{"compound": "MgCdAgInS4", "space_group": "Cm", "method": "r2SCAN meta-GGA", "formation energy [eV atom⁻¹]": -0.88}
{"compound": "MoGa3", "space_group": "P42/mnm", "system": "neutral Ga vacancy defect (3-fold site), supercell of 32 atoms", "method": "r2SCAN+rVV10", "theoretical HOMO-LUMO gap [eV]": 0.000}
{"compound": "Cu4ZnCdGe2Se8", "space_group": "Amm2", "method": "AM05", "enthalpy of mixing ΔH_mix from the Fmm2 end members Cu2ZnGeSe4 and Cu2CdGeSe4 [meV per atom]": 3.189}
{"compound": "ZrTaIr2", "space_group": "P4/mmm", "method": "HLE17", "DOS near EF (about ±0.2 eV) [states/eV per atom]": 0.849, "mean Fermi speed [10⁵ m/s]": 3.693}